Within r²SCAN, V2PtGa (P4/mmm, #123) is found to have a states at the Fermi level per eV per atom of its element (V 3d) of 1.00, a states at the Fermi level per eV per atom of its element (Pt 5d) of 0.46, a states at the Fermi level per eV per atom of its element (Ga 4s) of 0.038 and a states at the Fermi level per eV per atom of its element (Ga 4p) of 0.23.
Mg3Pd3In (R-3m) was studied in r²SCAN, where its interband ε2 (3 eV) equals 7.8 and its interband ε2 (5 eV) equals 4.5.